According to HSE06 hybrid DFT, the (010) surface of GaAl2N3 (space group Cc) (4.7 Å film) has an E$_{vac}$ − E$_{VBM}$ of 5.97 eV.
According to DFT-LDA, the (110) face of Cd$_2$OSe (space group Cmc2$_1$, #36) (7.2 Å film) (remark: doubtful: the cells may differ in a second way, such as a distortion that only some of them made, so their differences needn't come from the stated change) has an E$_{vac}$ − E$_{VBM}$ of 5.92 eV.
At the HSE06 hybrid DFT level, the (010) face of TlCs$_2$Sb (space group P2$_1$/m, #11) (4.7 Å film) shows an E$_{vac}$ − E$_{VBM}$ of 3.12 eV.
According to HSE06 hybrid DFT, the (010) surface of KTlCdSnTe4 (space group I222) (4.2 Å film) has an E$_{vac}$ − E$_{VBM}$ of 5.80 eV.